Computed values

- Mn₄Rh₄CoIr₃Si₄ in P4̄3m: HSE06 hybrid DFT (remark: doubtful: it includes the strain energy of another functional's geometry) energy of mixing from MnRhCoSi and MnRhIrSi in the F-43m structure -10.44 meV/atom